1. hexagonal TaWC2 (tantalum tungsten carbide) (space group #187): r²SCAN+rVV10 density of states within about 0.4 eV of the Fermi level 0.482 states/eV per atom
2. rhombohedral CuGaTe2 (copper gallium telluride) (space group #160), Pd substituting for Cu, 1 of 7 replaced: PBEsol density of states within about 0.4 eV of the Fermi level 0.243 states/eV per atom
3. hexagonal Mo-Ru compound MoRu3(0001) (space group #194), 8.6 Å thin film: LDA density of states within about 0.2 eV of the Fermi level 0.992 states/eV per atom
4. orthorhombic perovskite KNbO3, neutral Nb monovacancy, 30-atom supercell, referenced to the pure elements: r2SCAN formation energy 14.24 eV
5. Ga3AlAs4 (space group P3m1), (11-20) surface, 4.0 Å film: PBEsol ionization energy 5.60 eV
6. orthorhombic ClKO4 (space group #62): PBE0@PBE calculated smallest direct gap 8.432 eV; vs experiment: band gap 6.0 eV (approximate value)
7. monoclinic Al5BP6 (space group #8), neutral H interstitial, supercell of 36 atoms: PBE net spin moment of the cell 1 μB, largest spin moment on one atom 0.219 μB
8. C (space group Fmmm): SCAN calculated band gap 0.00 eV; vs experiment: C (diamond): band gap 5.5 eV (indirect, CVD diamond, EELS)
9. monoclinic C6GeSi6Sn (space group #8), neutral C monovacancy (site 5 of 6), supercell of 42 atoms: r2SCAN density of states within about 0.4 eV of the Fermi level 0.161 states/eV per atom
10. PbS, sheet: PBEsol electron affinity 2.90 eV
11. rhombohedral ZnCdTi3O8 (zinc cadmium titanium oxide) (space group #160): PBEsol mean electron effective mass 0.63 m_e
12. trigonal SeTeW (space group #164), nanosheet, number of layers: 4: LDA calculated smallest direct gap 1.397 eV